Simulation summary

monoclinic InGaZnO$_{4}$ (P2/m, #10), Fe$_\text{Ga}$ center, Ga and Zn ordered in rows, charge +1, spin 2, about Cs symmetry, nucleus: Zn with 4 O at 1.97 to 2.00 Å, 3.33 Å from the atom with the most spin, mean of 2 alike; HSE (remark: the isotropic part lacks core polarization); isotropic hyperfine coupling constant of ⁶⁷Zn 1.48 MHz; ⁶⁷Zn anisotropic hyperfine constant b (A∥ = a + 2b) 0.29 MHz
wurtzite ZnO (P63mc), vacancy of O next to a vacancy of O, charge +1, spin 1/2, about C1 symmetry, nucleus: Zn with 3 O at 1.95 to 1.97 Å, 5.58 Å from the atom with the most spin; r2SCAN on HSE06 geometries (remark: this charge is never the stable one; the isotropic part lacks core polarization); isotropic hyperfine coupling constant of ⁶⁷Zn 37.1 MHz; ⁶⁷Zn anisotropic hyperfine constant b (A∥ = a + 2b) 1.65 MHz
diamond cubic Si (Fd$\bar{3}$m, #227), Zn$_\text{Si}$-In$_\text{Si}$, charge 0, spin 1/2, about Cs symmetry, nucleus: Zn with 3 Si at 2.32 to 2.38 Å and 1 In at 2.89 Å, part of the defect, 2.38 Å from the atom with the most spin; PBEsol on HSE06 geometries (remark: the cell is far too small for this state; the isotropic part lacks core polarization); isotropic hyperfine coupling constant of ⁶⁷Zn -3.44 MHz; ⁶⁷Zn anisotropic hyperfine constant b (A∥ = a + 2b) 5.22 MHz